First-principles data

Crystal	Space group	System	Functional	Remark	Result
monoclinic ordered GeS0.5Se0.5	P2_1/m	two-dimensional crystal, 1-layer slab	rev-vdW-DF2	-	average distance from each atom to its closest neighbor 2.468 Å; thickness between the outermost atoms 2.504 Å; a-axis length 3.831 Å; unit cell dimension b 4.284 Å
triclinic AgNa3Ge2S6	P1	-	PBE	doubtful	hole effective mass (harmonic mean over directions) 1.658 m₀
C54 titanium disilicide(010) slab	Fddd	film 4.1 angstroms in thickness	PBEsol	-	density of electronic states g(E) within roughly 0.2 eV on either side of the Fermi level 0.741 states/eV per atom
Ba3TaTi2O9	P-3m1	neutral Ba vacancy (site 1 of 2), 30-atom cell	PBE	-	density of electronic states g(E) within roughly 0.4 eV on either side of the Fermi level 0.000 states/eV per atom